According to DFT-r2SCAN, Sn on C's site in Ti2AlC [P63/mmc] has a Sn Bader charge of -1.05 e, a local magnetic moment on Sn of 0 μB, a trace of the relaxation volume tensor of 25.5 Å3, a shortest tin-titanium distance of 2.46 Å and a shortest tin-carbon distance of 3.10 Å.

According to DFT-r2SCAN, cleavage through a sheet of Sn on Si sites in the (111) plane of CoSi2 [Fm-3m] (fluorite-type structure, 2.05 Sn per nm² or 1 per 4 primitive cells of the plane, neutral cell, cut between atomic planes 1.53 Å apart, with Si outermost on both sides, with Sn on the relaxed surface after cleaving) has a Sn Bader charge of 0.45 e, a shortest tin-cobalt distance of 2.545 Å and a vertical position of Sn with respect to the outermost host atom (positive outward) of 0.67 Å.

At the DFT-r2SCAN level, F on O's site next to a vacancy of Sn in alpha-SnO [P4/nmm] (charge -1, atom: Sn with 3 O at 2.09 to 2.26 Å and 1 F at 2.34 Å, 2.3 Å from the defect) shows a net Bader charge on Sn in the ground state of 1.33 e and a change in Sn Bader charge relative to the perfect crystal of 0.01 e.

At the DFT-r2SCAN level, substitutional Sn on the B site (Sn$_\text{B}$) in TaB$_2$ [No. 191] shows a Sn Bader charge of -0.37 e, a local magnetic moment on Sn of 0 μB, a trace of the relaxation volume tensor of 21.6 Å3, a shortest tin-boron distance of 2.09 Å and a shortest tin-tantalum distance of 2.65 Å.

According to DFT-r2SCAN, diffusion of interstitial Sn in TiSi$_2$ [No. 63] (axes a < c < b) has a Bader charge on Sn at the saddle point of -0.36 e, a m_Sn at the TS of 0 μB, a relaxation volume at the saddle point of 34.9 Å3, a minimum Sn-Si distance at the transition state of 2.49 Å and a minimum Sn-Ti distance at the transition state of 2.60 Å.

According to DFT-r2SCAN, substitutional Sn in Re [P6₃/mmc] has a Sn Bader charge of 0.32 e, a local magnetic moment on Sn of 0 μB, a trace of the relaxation volume tensor of 4.5 Å3 and a shortest tin-rhenium distance of 2.80 Å.